First-principles data

When HgNp2Cl6 in C2/m is calculated with r²SCAN+rVV10, the mean Bader charge (Hg) is 0.02 e, the mean Bader charge (Np) is 2.09 e and the mean Bader charge (Cl) is -0.70 e.